DFT results

Compound & Symmetry & Case & Theory & Remark & Result \\
\hline
CoNiPt$_{2}$ & Pmmm, #47 & superlattice period 2 + 2 & PET-OMat-S (machine-learned potential) & - & cell volume per atom 13.4 A^3/atom \\
Co4ZrTiSi4 & P4/mmm & 1 + 1 superlattice & r2SCAN & - & cell volume per atom 12.9 A^3/atom \\
Sr2FeRuO6 & Fm-3m & - & OFR2 & doubtful: it includes the strain energy of another functional's geometry & formation energy -2.01 eV/atom \\
LuScSe2 & P-3m1 & 4 + 4 superlattice & r2SCAN & - & formation energy -1.82 eV/atom \\